Formula  System  Functional  Electron work function [eV]
Ru  film with its surfaces parallel to the (0001) planes, thickness ~13 Å, Pd replacing the outermost Ru atoms  r²SCAN  4.98